Computed values

1. Pt2Au4In in I4/mmm: DFT-r2SCAN magnetic moment 0.00 μB/atom
2. NiCuAl3 in P-3m1: DFT-r2SCAN magnetic moment 0.00 μB/atom
3. ErHPo in P-6m2: DFT-r2SCAN (remark: 4f moments left out) magnetic moment 0.00 μB/atom
4. BaScInWO6 in F-43m: DFT-r2SCAN magnetic moment 0.00 μB/atom
5. Ca3MgZn6N6F2 in R3m: DFT-r2SCAN magnetic moment 0.00 μB/atom
6. PdBe2 in Pnma, no. 62: DFT-r2SCAN magnetic moment 0.00 μB/atom
7. CoMn3N4 in I4/mmm, no. 139: DFT-r2SCAN magnetic moment 0.00 μB/atom
8. FeO in Immm, no. 71: r2SCAN+U (remark: the magnetic order is undecided) magnetic moment 0.00 μB/atom
9. Li5Sc4TiIr4InSn5 in I-4: r2SCANh magnetic moment 0.00 μB/atom
10. Hf2ZrTcO in P4/mmm, no. 123: DFT-PBEsol magnetic moment 0.00 μB/atom
11. Hf2TiN in Immm, no. 71: DFT-r2SCAN magnetic moment 0.00 μB/atom
12. Ba3Si4P6 in P21/m, no. 11: DFT-r2SCAN magnetic moment 0.00 μB/atom